crystal  system  method  remark  ¹⁷O C_Q [MHz]
non-crystalline InGaZnO4 formed by cooling at 3 kelvin per picosecond  O atom (bonded to 1 In, 1 Ga and 1 Zn at 1.86 to 2.13 Å), defect-free, quenched sample 4  LAK on r2SCAN geometries  such values missed their lab check; a learned potential made the glass; the sign means little, as η is near 1  2.68